First-principles data

near-interface V_Ga for SiO2 on polar-face Al0.25Ga0.75N, in Al0.25Ga0.75N, 3.9 Å from interface 2 (Al0.25Ga0.75N (000-1), N face, against SiO2), 4 N neighbours | HISS (remark: one site in one model; shallow levels aren't counted; the defect moves or rebonds away from this site; includes a wider rearrangement of the stack) | stable charge state at the VBM of Al0.25Ga0.75N: 4 e | charge state with the lowest formation energy for E_F at the CBM of Al0.25Ga0.75N: -3 e
an N dangling bond (backed by two Si) with added H near the interface of Si3N4 on the polar faces of Al0.25Ga0.75N, 2.8 Å into the amorphous Si3N4 from interface 1, the metal face, (0001), of Al0.25Ga0.75N against Si3N4 | TASK (remark: one site in one model; shallow levels aren't counted; a lower structure may be missing; the carrier is trapped on other atoms nearby) | stable charge state at the VBM of Al0.25Ga0.75N: 1 e | charge state with the lowest formation energy for E_F at the CBM of Al0.25Ga0.75N: 0.00 e